DFT results

Calculations on InScAsCl (space group R3m) (at 2 GPa) with rev-vdW-DF2 yield a mean atomic volume of 27.3 Å3/atom. With LAK, we obtain for NiPdPtFe (space group Pmmm) (+0.75% biaxial strain in the (010) plane) a net magnetization of 1.27 Bohr magnetons per atom.